monoclinic Mn3OF8 in Cc
functional: r2SCAN+U
energy above hull: 53 meV/atom
density: 3.90 g/cm³

monoclinic RbTiSbO4 in P21/m
functional: r2SCAN
mean Bader charge (Rb): 0.86 e
mean Bader charge (Ti): 2.23 e
mean Bader charge (Sb): 1.97 e
mean Bader charge (O): -1.27 e

RaGa2Br8 in C2/m
functional: r2SCAN+rVV10
field gradient Vzz (Ra): -20.8 ×10²¹ V/m²
field gradient's asymmetry (Ra): 0.12
field gradient Vzz (Ga): -1.63 ×10²¹ V/m²
field gradient's asymmetry (Ga): 0.68
quadrupole coupling size (Ga): 6.72 MHz
highest NQR line (Ga): 3.61 MHz

tetragonal Mn7GeN2 in P4/mmm
functional: r2SCAN
electrons per atom (filled shells, N 2p): 4.4
band centre from the Fermi level (filled shells, N 2p): -6.24 eV

Ba2Cu2P2Te2O13 in C2/c
functional: r2SCAN shifted to the HSE06 gap
refractive index at 589 nm (along b): 1.77
refractive index at 589 nm (at 40° from c): 1.92
refractive index at 589 nm (at 30° from a): 1.95

LaCuGa4 in Cmcm
functional: r2SCAN
electrons per atom (filled shells, La 5d): 2.4
band centre from the Fermi level (filled shells, La 5d): -2.77 eV
electrons per atom (filled shells, La 4f): 0.2
band centre from the Fermi level (filled shells, La 4f): -1.52 eV
electrons per atom (filled shells, Cu 3d): 9.6
band centre from the Fermi level (filled shells, Cu 3d): -3.92 eV

Zr4NbAl3 in P4/mmm
functional: r2SCAN
volume: 20 Å³ per atom

gamma-glycine (C2H5O2N) in P31
functional: r2SCAN+rVV10
gap slope with pressure: -36.7 meV/GPa
theoretical gap slope with log volume: 1.15 eV
theoretical least direct gap slope with log volume: 1.04 eV
hydrostatic bulk modulus: 31.2 GPa

monoclinic Na2MoTe4O12 in C2/c
functional: r2SCAN
volume: 15 Å³ per atom

tetragonal BaPd2Zn9 in I41/amd
functional: r2SCAN
remark: metallic, and in good metals electrons carry most of the heat
bulk over shear modulus: 3.17
longitudinal sound speed: 3.89 km/s
transverse sound speed: 1.83 km/s
mean sound speed: 2.06 km/s
Debye temperature: 240 K
minimum lattice thermal conductivity: 0.64 W/(m K)

tetragonal TiCo4Ga5 in P4/mmm
functional: r2SCAN
mean Bader basin volume (Ti): 11.9 Å³
mean Bader basin volume (Co): 12.0 Å³
mean Bader basin volume (Ga): 12.8 Å³

hexagonal La3IrPd2Sn3 in P-62m
functional: r2SCAN
interband ε2 (0.5 eV): 17
interband ε2 (0.75 eV): 10
interband ε2 (1 eV): 17
interband ε2 (1.25 eV): 20
interband ε2 (1.5 eV): 22
interband ε2 (2 eV): 21

LaMg3Co in P21/m
functional: r2SCAN
elastic constant (C11): 69.1 GPa
elastic constant (C12): 15.3 GPa
elastic constant (C13): 38.9 GPa
elastic constant (C22): 68.8 GPa
elastic constant (C23): 26.2 GPa
elastic constant (C33): 82.2 GPa

monoclinic SrCrThN4 in P21/m
functional: r2SCAN
electrons per atom (filled shells, Cr 3d): 4.2
band centre from the valence band top (filled shells, Cr 3d): -3.27 eV
electrons per atom (filled shells, Th 6d): 1.6
band centre from the valence band top (filled shells, Th 6d): -2.66 eV
electrons per atom (filled shells, Th 5f): 0.6
band centre from the valence band top (filled shells, Th 5f): -1.46 eV

monoclinic TlPuCl5 in C2/c
functional: r2SCAN+rVV10 shifted to the HSE06 gap
refractive index at long wavelengths: 1.96
electronic permittivity: 3.84
refractive index at 589 nm: 2.06
birefringence at long wavelengths: 0.092
birefringence at 589 nm: 0.121
onset of direct absorption at 1 per μm: 2.33 eV

hexagonal Ca2Ga in P-62m
functional: r2SCAN
absorption of a small sphere in water (400 to 700 nm): 36 μm²/μm³
absorption of a small sphere in water (700 to 1350 nm): 4.7 μm²/μm³

C16H24Cl2N2O4 in P-1
functional: HSE06
theoretical band gap: 2.6 eV

YAu7Ga5 in Imm2
functional: r2SCAN
width of hyperbolic range: 0.00 eV
mean interband ε2 from 800 to 2500 nm: 77

trigonal CsRbSnCl6 in P312
functional: r2SCAN+rVV10 shifted to the HSE06 gap
refractive index at long wavelengths: 1.60
electronic permittivity: 2.56
refractive index at 589 nm: 1.62
birefringence at long wavelengths: 0.011
birefringence at 589 nm: 0.011
Abbe number: 37

cubic YScW4 in F-43m
functional: r2SCAN
field gradient Vzz (Y): 0.00 ×10²¹ V/m²
field gradient Vzz (Sc): 0.00 ×10²¹ V/m²
field gradient Vzz (W): -22.3 ×10²¹ V/m²
field gradient's asymmetry (W): 0.00

orthorhombic MnCr2TeO8 in Cmmm
functional: r2SCAN+U
electron density of states mass: 2.4 m_e
effective density of conduction states at 300 K: 9.6e+19 per cm³
distance to the next conduction band of its spin: 0.88 eV
hole mass: 3.9 m_e
hole density of states mass: 5.6 m_e
effective density of valence states at 300 K: 3.3e+20 per cm³

Fr2AuOH in P21/m
functional: r2SCAN+rVV10
energy above hull: 35 meV/atom
density: 7.31 g/cm³
formation energy with spin-orbit coupling: -0.905 eV/atom

monoclinic PtF5 in C2/c
functional: r2SCAN+rVV10
bulk modulus: 29 GPa

monoclinic TlCoScCl6 in C2
functional: r2SCAN+U+rVV10
energy above hull: 29 meV/atom
density: 3.51 g/cm³
formation energy with spin-orbit coupling: -1.656 eV/atom

tetragonal La2PtGa7 in P4mm
functional: r2SCAN
states at the Fermi level: 0.26 per eV per atom

DyRu2Zn20 in Fd-3m
functional: r2SCAN
formation energy: -0.2 eV per atom

monoclinic V2Ga3Al4 in C2/m
functional: r2SCAN
mean interband ε2 from 800 to 2500 nm: 24

YMg2Au8 in C2/m
functional: r2SCAN
reflectance (450 nm): 59 %
reflectance (550 nm): 70 %
reflectance (633 nm): 71 %
reflectance (650 nm): 71 %

monoclinic InTi2Cl8 in C2/m
functional: r2SCAN+U+rVV10
electron mass (at 23° from c): 7.5 m_e

rhombohedral Ca3Mg7Zn2 in R-3m
functional: r2SCAN
mean Bader basin volume (Ca): 17.8 Å³
mean Bader basin volume (Mg): 21.7 Å³
mean Bader basin volume (Zn): 49.8 Å³

triclinic CaFe(NO)(CN)5·4H2O in P-1
functional: r2SCAN+rVV10 shifted to the HSE06 gap
refractive index at long wavelengths: 1.70
electronic permittivity: 2.88
refractive index at 589 nm: 1.73
birefringence at long wavelengths: 0.176
birefringence at 589 nm: 0.212
Abbe number: 28

HfMoAl in Pnma
functional: r2SCAN
electrons per atom (filled shells, Hf 5d): 3.0
band centre from the Fermi level (filled shells, Hf 5d): -1.72 eV
electrons per atom (filled shells, Mo 4d): 5.3
band centre from the Fermi level (filled shells, Mo 4d): -2.02 eV
electrons per atom (filled shells, Al 3p): 2.3
band centre from the Fermi level (filled shells, Al 3p): -2.36 eV